| Crystal | Space group | Case | Functional | Donor level below the CBM [eV] | Acceptor ionization energy ΔE_A from the valence band edge [eV] | min(E_T − E_V, E_C − E_T) for the deepest defect level [eV] |
|---|---|---|---|---|---|---|
| Cu2SiSe3 | Cmc21 | interstitial H | r2SCAN+rVV10, against HSE06's band edges | 1.28 | 0.47 | 0.47 |